crystal  space group  system  theory  typical nearest-neighbour Ge–Ge separation [Å]  typical distance d(Ge–Ru) to the closest Ru atom [Å]  typical nearest-neighbour Ru–Ru separation [Å]
hexagonal Ru (ruthenium)  P6$_3$/mmc  germanium atoms randomly occupying ruthenium lattice sites, c = 12.0/100 per lattice site  DFT-PBEsol  2.83  2.59  2.60